First-principles data

r²SCAN+SOC run on C15H19ClN2Pd (P-1) finished: valence spin splitting = 0.00 meV, valence spin splitting coefficient α = 0.00 eV Å, conduction spin splitting = 0.00 meV, conduction spin splitting coefficient α = 0.00 eV Å
r²SCAN+rVV10 run on Bi2Au2Sr3 (C2/m) finished: interband ε2 (3 eV) = 8.1, interband ε2 (5 eV) = 5.9
r2SCAN run on GaCo2BiS6 (P2_1/m) finished: gap slope with pressure = -0.9 meV/GPa, computed gap slope with log volume = 0.05 eV, computed least direct gap slope with log volume = -1.63 eV, hydrostatic bulk modulus = 59.2 GPa
r2SCAN run on Ru5CoV4 (P4/mmm) finished: states at the Fermi level per eV per atom of its element (V 3d) = 0.98, states at the Fermi level per eV per atom of its element (Co 3d) = 0.73, states at the Fermi level per eV per atom of its element (Ru 4d) = 0.47
r²SCAN+SOC run on ScPbRbCl6 (P-31c) finished: valence spin splitting = 0.00 meV, valence spin splitting coefficient α = 0.00 eV Å, conduction spin splitting = 0.00 meV, conduction spin splitting coefficient α = 0.00 eV Å
r²SCAN+U+rVV10 run on MnCuTlCl6 (C2) finished: electron density of states mass = 3.1 m_e, effective density of conduction states at 300 K = 1.4e+20 per cm³, distance to the next conduction band of its spin = 4.40 eV, distance to the conduction bottom of the other spin = 0.41 eV, hole mass = 1.2 m_e, hole density of states mass = 1.6 m_e
r2SCAN run on NbZrSi (P4/nmm) finished: electrons per atom (filled shells, Zr 4d) = 3.1, band centre from the Fermi level (filled shells, Zr 4d) = -1.83 eV, electrons per atom (filled shells, Nb 4d) = 4.3, band centre from the Fermi level (filled shells, Nb 4d) = -2.17 eV, electrons per atom (filled shells, Si 3p) = 3.0, band centre from the Fermi level (filled shells, Si 3p) = -2.90 eV
r²SCAN+rVV10 run on niobium trisulfide (P2_1/c) finished: energy above hull = 21 meV/atom, cohesive energy = 4.95 eV/atom, density = 4.09 g/cm³ [lab value: NbS3 (distorted ZrSe3 type, P-1): density 4.143 g/cm³]